Formula & Symmetry & Theory & Remark & E$_{form}$ [eV/atom] \\
\hline
Ag3Sn4 & C2/m & r2SCAN+SOC & doubtful: it includes the strain energy of another functional's geometry & 0.11 \\